{"compound": "I scission step SiIOC(CH₃)(CHC(CH₃)(O))* → SiOC(CH₃)(CHC(CH₃)(O))* + I* on the Si termination of NiSi₂(111)", "method": "r2SCAN+rVV10//rev-vdW-DF2", "remark": "the same calculation in rev-vdW-DF2 missed its lab check; close to its periodic image, so may depend on the cell's size", "forward barrier Ea,fwd, referenced to the adsorbed reactant [eV]": 0.32}
{"compound": "GaN", "system": "Er_Ga, neutral, 1e20 defects/cm³", "method": "HSE06 (partly with r2SCAN force constants) + T-matrix and Boltzmann transport", "remark": "the same calculation in r2SCAN missed its lab check; from a small supercell, whose images affect the defect strongly", "mean phonon-defect scattering rate τ⁻¹ at a frequency of 1 THz [ns⁻¹]": 0.28, "mean phonon-defect scattering rate τ⁻¹ at a frequency of 1.5 THz [ns⁻¹]": 2.1, "mean phonon-defect scattering rate τ⁻¹ at a frequency of 2 THz [ns⁻¹]": 14, "mean phonon-defect scattering rate τ⁻¹ at a frequency of 3 THz [ns⁻¹]": 220, "mean phonon-defect scattering rate τ⁻¹ at a frequency of 4 THz [ns⁻¹]": 65, "mean phonon-defect scattering rate τ⁻¹ at a frequency of 6 THz [ns⁻¹]": 39}
{"compound": "gaseous MoCl2(PMe3)2⁺", "system": "quartet, cation of: dichlorobis(trimethylphosphine)molybdenum", "method": "r2SCAN-D4//ωB97X-D3(BJ)", "remark": "a ground state's spin is unsure", "change in electronic energy from quartet to doublet [eV]": 0.06}
{"compound": "Si₀.₅Ge₀.₅(100)-2×1 with one H saturating the dangling bond of each dimer atom", "system": "etch step (*GeH)(*Si)2SiF + HF(g) + H2O(g) → (*GeH)(*Si)SiF2 + *SiH + H2O(g) (HF breaking the Si-Si back bond, with H2O as the proton's relay), at the Si that starts bonded to F at 1.62, Si at 2.35, Si at 2.36 and Ge at 2.46 Å, whose 2.36 Å bond breaks, 1.22 nm² cell", "method": "r2SCAN+rVV10", "remark": "its k-points omit Γ, so the gap may be too wide; one random arrangement of the alloy", "bottom of the slab's unoccupied states relative to vacuum at the end of the step, with any evolved gas removed [eV]": -3.62}
{"compound": "β-phase ZrF₄(100)", "system": "reaction Zr(OCH3)2* + F* + CH3OH(g) → Zr(OCH3)3* + HF(g) at a top Zr atom (originally bonded to 6 F), 1.54 nm² cell", "method": "r2SCAN+rVV10", "remark": "not checked against measurements; a state may be metastable", "reaction energy of the ligand's uptake [eV]": 0.47}
{"compound": "amorphous Ga-Zn oxide (Ga:Zn = 1:5)", "system": "Zn atom (bonded to 4 O at 1.94 to 2.01 Å), defect-free, quenched sample 1", "method": "r2SCAN with semicore states", "remark": "such values missed their lab check; a learned potential made the glass", "⁶⁷Zn quadrupolar coupling constant C_Q [MHz]": 22.3}
{"compound": "monoclinic HfO₂", "space_group": "P2₁/c", "system": "W_Hf, with the pure elements as reservoirs", "method": "HSE06", "remark": "a hybrid suits this metal reservoir poorly; not checked against measurements", "E_form at the VBM (q = -2) [eV]": 16.90}
{"compound": "reaction Ru(tmm)(CO)3(g) + 6 Al(CH3)3(g) → RuAl6(s) + CH3CCH(g) + 1/2 C2H2(g) + 3 CO(g) + 1/2 H2(g) + 18 CH3(g)", "system": "tmm: trimethylenemethane", "method": "CCSD(T) with measured sublimation enthalpies and rev-vdW-DF2's formation energy of the solid", "ΔH_rxn(298 K) [eV]": 31.96}